Crystal & Space group & Case & Method & Remark & Computed Eg [eV] \\
\hline
triclinic C₈H₁₄O₄ & P1 & biaxial ε∥ = -1%, (010) plane & r²SCAN0 & doubtful: the cell may not be fully relaxed & 7.88 \\